Computed values

* Zn migrating via a 140° Si⁴⁺-O-Si⁴⁺ linkage (across linkage 33) in model B of the amorphous SiO2 network strained by +10.0%: PET-MAD (a learned potential) reaction energy of the hop -0.0331 eV, migration barrier 2.99 eV
* O2 on the W(110) surface strained by -3% with 3/4 monolayer of preadsorbed oxygen: PET-MAD (a learned potential) dissociation barrier of O2 0.00 eV, ΔE for dissociative adsorption of O2 -8.56 eV
* O adsorbed on a Cu/Ir/Cu(111) sandwich structure strained by +10%: PET-MAD (a learned potential) adsorption energy E_ads of O at 1/4 monolayer -3.02 eV, oxygen adsorption energy for the coverage step from 1/4 to 1/2 ML -2.11 eV, differential adsorption energy of oxygen on going from 1/2 to 1 monolayer -0.941 eV, ν_⊥(O) at 1/4 ML 431 cm-1
* Ga for Ge in plane 5 (site 8, with 1 Ge and 3 Si as neighbours) at a contact of amorphous Ti0.50(Si,Ge)0.50 on Si0.5Ge0.5, wide sample 3: HSE06 with spin–orbit coupling dopant segregation energy referenced to the bulk -0.348 eV, ΔΦ_Bn 0.428 eV
* Al for Ge in the film (site 10, with 8 Ti as neighbours) at a contact of amorphous Ti0.50(Si,Ge)0.50 on Si0.5Ge0.5, sample 17: PET-MAD (a learned potential, unrelaxed) dopant segregation energy referenced to the bulk 0.936 eV
* a Σ11(113) grain boundary in Rh with P for its tight atom: PET-MAD (a learned potential) E_seg per defect -1.10 eV, E_GB -1.04 J/m^2, excess volume V_ex 1.13 angstrom
* oxygen on a monolayer of Ni on Co on Ni(111) at +5% strain: PET-MAD (a learned potential) adsorption energy E_ads of O at 1/4 monolayer -3.66 eV, oxygen adsorption energy for the coverage step from 1/4 to 1/2 ML -2.99 eV, differential adsorption energy of oxygen on going from 1/2 to 1 monolayer -1.54 eV, ν_⊥(O) at 1/4 ML 472 cm-1
* oxygen adlayer formed by exposing Pt(111) to 300 langmuirs of O2 at 600 K: r2SCAN (VASP) E_ads of the last O atoms -1.16 eV, E_ads,avg(O) -1.16 eV
* (10-13) grain boundary in Ru, second form, with S in hole 1 and C for its tight atom: PET-MAD (a learned potential) E_seg per defect -0.735 eV, excess volume V_ex 0.921 angstrom
* Ga_Si at the a-Ti0.50Si0.50/Si contact (plane 3, site 1, 4 Si neighbours, sample 17): PET-MAD (a learned potential, unrelaxed) dopant segregation energy referenced to the bulk 0.102 eV
* B for Si in plane 4 (site 1, with 4 Si as neighbours) at a contact of amorphous Ti0.50Si0.50 on Si, sample 6: a tunnelling model on r2SCAN (VASP, relaxed) base-10 logarithm of the contact resistivity in Ω·cm² -9.30
* Σ5(310) grain boundary in Cu, second form, with its tight atom taken out: PET-MAD (a learned potential) E_seg per defect -1.61 eV, E_GB 0.943 J/m^2, excess volume V_ex 0.298 angstrom
* (20-23) grain boundary in ruthenium doped interstitially with oxygen at position 3: PET-MAD (a learned potential) E_seg per defect -0.653 eV, excess volume V_ex 0.490 angstrom
* B_Si at the a-Zr0.50Si0.50/Si contact (plane 3, site 4, 4 Si neighbours, sample 1): r2SCAN (VASP, relaxed) dopant segregation energy referenced to the bulk -0.0308 eV, ΔΦ_Bn 0.500 eV, ΔV on dopant incorporation -12.2 Å3
* compound H2(HO)Si–OH: MP2 (Psi4) silicon–oxygen bond energy 5.841 eV, net energy change for the reaction with atomic F -1.183 eV
* Σ19(331) grain boundary in Rh with substitutional Si at the tight site: PET-MAD (a learned potential) E_seg per defect -0.269 eV, excess volume V_ex 0.903 angstrom